According to GGA-PBE, the (11-20) surface of Na2ClBr in #166 (10.4 Å thick layer) has an average nearest-neighbor distance of 2.812 Å, a slab thickness d between the centres of the outermost atoms of 8.553 Å and a shortest nearest-neighbor distance of 2.750 Å.
At the rev-vdW-DF2 level, the Nb_{W} (q = 0) defect in NbWS2Se2 in #187 (cell size N_atoms = 24) shows an average outward displacement of the defect's nearest neighbors of 0.030 Å and a maximum atomic displacement in the host lattice of 0.034 Å.
At the GGA-PBEsol level, the (010) surface of FeNiF4 in #65 (13.4 Å thick layer) shows an average nearest-neighbor distance of 2.009 Å, a slab thickness d between the centres of the outermost atoms of 12.82 Å and a shortest nearest-neighbor distance of 1.974 Å.
According to SCAN, Si2N2O (disilicon dinitride oxide) in #36 has a calculated band gap Eg of 5.3 eV.
According to GGA-PBE, K2PtCl6-type rubidium hafnium chloride has a relative permittivity εr (electronic contribution, averaged over directions) of 2.706, a n∞ (orientational average) of 1.645 and a double refraction (ne − no) of 0.000.
According to RPBE, AuGa in #62 has a DOS near EF (about ±0.2 eV) of 0.257 states/eV per atom.
According to r2SCAN+D3(BJ), HfTaS2Te2 in P2/m has an enthalpy of formation of -1.1 eV/atom.
According to SevenNet-l3i5 (machine-learned potential), P substituting for C in Ti2CN in R-3m (1 in 7) has a substitution energy of 0.9 eV.